Simulation summary

La2ScIn9 intermetallic [P-3m1], +3% (0001) biaxial strain, out-of-plane dimension fixed by DFT-PBEsol (remark: doubtful) -> E_strain 17.78 meV per atom
Hf4SnGeSi2O16 [P-4m2], (001)-plane biaxial strain: +1.5% by DFT-PBE -> E_strain 5.034 meV per atom, avg. in-plane stress (+ = tension) 4.700 GPa